DFT results

- bulk diffusion of Ni in Rh: RPBE (remark: the same calculation in r2SCAN missed its lab check) migration energy of the Ni–vacancy pair on Rh sites 1.52 eV